DFT results

Compound & Space group & System & Functional & Remark & DOS near E_F (about ±0.2 eV) [states/eV per atom] & Largest on-site spin moment [μ_B] & Largest single-atom μ_orb (magnitude) [μ_B] \\
\hline
CrB & Cmcm, #63 & (100) surface, 7.2 Å film & r2SCAN+SOC & doubtful & 0.783 & 2.812 & 0.011 \\